First-principles data

According to LDA, a two-dimensional structure of ZrSnSe<sub>4</sub> [P2/m] (thickness 1 layer) has a cleaving energy of 0.31 J/m^2. At the PET-OMAD-S+D3(BJ) (machine-learned potential) level, a two-dimensional structure of WMoS<sub>4</sub> [Cm] (2 ML) shows a cleaving energy of 0.94 J/m^2. According to r2SCAN, a neutral C vacancy (next to 3 C) in SiC [Cm] (30-atom cell, Si-rich) has a defect formation energy of 1.11 eV. According to rev-vdW-DF2, Sb substituting for Te (next to 2 Hf and 1 Ta) in HfTaTe4 [P2/m] (1 in 16) has a density of states within about 0.4 eV of the Fermi energy of 0.485 states/eV per atom. At the HSEsol level, SnGeSe<sub>4</sub> [C2/m] (remark: doubtful: the step to a band edge, which was taken from another method's bands, may not hold here) shows a calculated band-gap energy of 0.57 eV. At the LDA level, Cl substituting for O (next to 2 Ta and 1 W) in WTaO4 [P-421m] (1 in 16) shows a density of states within about 0.4 eV of the Fermi energy of 0.332 states/eV per atom. At the LDA level, BaSrTiSnO<sub>6</sub> [F-43m] shows a unit cell dimension a of 7.947 angstrom. At the PET-OMat-S (machine-learned potential) level, the orthorhombic Co<sub>2</sub>P(001) surface (13.1 Å thick layer) shows a γ<sub>surf</sub> of 1.82 J/m^2. At the PBE+D3 level, a sheet of Sb4SeS5 shows a valence band maximum below the vacuum level of 5.71 eV. At the TPSS level, a Fe-for-Zn substitution (Fe<sub>Zn</sub>) (site 2 of 4) in MgZn<sub>2</sub>O<sub>3</sub> [P3m1] (sublattice concentration 1/12) (remark: doubtful: the moment doesn't fit the electron count, so bands are partly filled on this k-mesh) shows a net spin magnetisation per cell of 4.36 Bohr magnetons and a highest spin moment of any atom of 3.652 Bohr magnetons. At the r2SCAN level, the MgZn<sub>4</sub>O<sub>5</sub>(100) surface [C2/m] (8.7 Å thick layer) shows a WF of 4.91 eV. At the PBE level, the Ni<sub>3</sub>Fe(100) surface [Pmmn] (8.1 Å thick layer) shows a density of states within about 0.2 eV of the Fermi energy of 1.095 states/eV per atom, a spin polarization around the Fermi energy of -67.00 % and a highest spin moment of any atom of 2.940 Bohr magnetons.